DFT-PBEsol run on cubic CTi2 finished: a = 8.549 Å [expt.: a = 8.6 Å (ordered carbon vacancies, 33 at.% C)]
MS-B86bl run on Fe2GeLa2Si in #99, neutral Ge vacancy defect (VGe), 24-atom host supercell finished: electronic density of states near the Fermi level (within about 0.4 eV) = 0.910 states/eV per atom
DFT-r2SCAN run on Yb2MnSe4 in I41/amd, Cr substituting for Mn, 1 in 4 (remark: doubtful) finished: energy of substitution = 1.3 eV
rVV10+SOC run on α-MoO3 in #62, substitutional vanadium impurity at the Mo site, x_V = 25% (remark: doubtful: the moment doesn't fit the electron count, so bands are partly filled on this k-mesh) finished: total spin moment per cell = 0.867 Bohr magnetons, largest on-site spin moment = 0.395 Bohr magnetons, max. abs. orbital moment on a single atom = 0.001 Bohr magnetons